Within HSE06 hybrid DFT, KBiPd2O4 (space group P4/mmm) is found to have a magnetic moment per atom of 0.00 μ_B/atom.

CsTl3F4 (space group Cmm2) was studied in r2SCAN meta-GGA, where its magnetic moment per atom equals 0.00 μ_B/atom.

Within r2SCAN meta-GGA, PaRhZn (space group P6_3/mmc) is found to have a ΔH_f of -0.56 eV/atom.

Within DFT (PBE), BaF2 (space group P6_222) is found to have a theoretical band-gap energy of 5.59 eV. When BaF2 (cubic fluorite, Fm-3m) is measured, the band gap is 11.0 eV.

Li3NbO4 (space group P-3m1) was studied in r2SCAN meta-GGA, where its ΔH_f equals -2.60 eV/atom.

NiBe9 (space group R-3m) was studied in r2SCAN meta-GGA, where its magnetic moment per atom equals 0.00 μ_B/atom.

Within r2SCAN meta-GGA, Rb2ZnO2 (space group Ibam) is found to have a magnetic moment per atom of 0.00 μ_B/atom.

C8H6O4S2 (space group P-1) was studied in the Bethe-Salpeter equation (on r²SCAN's bands), where its BSE binding energy of the lowest singlet exciton equals 1.088 eV, its splitting between the lowest singlet and the lowest bright exciton equals 0.000 meV, its total oscillator strength of the lowest bright exciton equals 0.56 per nm³, its f_osc (first bright exciton, optimal polarization) equals 1.7 per nm³ and its singlet–triplet exchange splitting of the lowest exciton equals 605.0 meV.

RbOH·3H2O (space group Amm2) was studied in r²SCAN+rVV10, where its theoretical direct band gap equals 5.43 eV.

K2LiRh (space group Fm-3m) was studied in r2SCAN meta-GGA, where its mean atomic volume equals 28.6 Å³ per atom.

AgInCr4S8 thiospinel was studied in r2SCAN meta-GGA, where its magnetic moment per atom equals 0.86 μ_B/atom.

Mn15AlO24 (space group R-3) was studied in r²SCAN+U, where its mean atomic volume equals 10.5 Å³ per atom.

ordered ZrW0.5Mo1.5 (space group R-3m) was studied in r2SCAN meta-GGA, where its magnetic moment per atom equals 0.00 μ_B/atom.

Within r2SCAN meta-GGA, CsPbO(CO3) (space group P1) is found to have a ρ of 5.82 g/cc, an E_hull (compound itself excluded from the hull) of 60 meV per atom and an E_coh of 4.71 eV/atom.

Within DFT (PBE), HfRe2 (space group P6_3/mmc) is found to have a mean atomic volume of 17.4 Å³ per atom.

Within r²SCAN+U, Li2FeSiO4 (space group I-42m) is found to have a largest local moment of 3.36 μB, a net magnetization of 0.00 T and an energy gain of the FM state over the most stable alternative spin configuration of -3 meV per magnetic atom.